Computed values

With GFN1-xTB (tight binding), we obtain for ordered Al0.75In0.25P (#215) (P-42m order) a ΔE relative to the P-43m configuration of -0.003 meV per atom.
With GFN1-xTB (tight binding), we obtain for B3GaP4 (#38) (Imm2 order) a ΔE relative to the P-43m configuration of 21.82 meV per atom.
Calculations on ordered Sn0.75Si0.25C (#38) (Ima2 order) with PBE yield a ΔE relative to the P-43m configuration of 32.96 meV per atom.
Calculations on ordered Zn0.75Hg0.25Te (#215) (P-42m order) with PBE+D4 (remark: doubtful: it includes the strain energy of another functional's geometry) yield a ΔE relative to the P-43m configuration of -0.051 meV per atom.
Calculations on ordered Al0.75In0.25N (#38) (Imm2 order) with PBE yield a ΔE relative to the P-43m configuration of 22.43 meV per atom.
With PET-MAD-S 1.6 (machine-learned potential), we obtain for ordered Zn0.25Cd0.75S (#215) (P-42m order) a ΔE relative to the P-43m configuration of 0.000 meV per atom.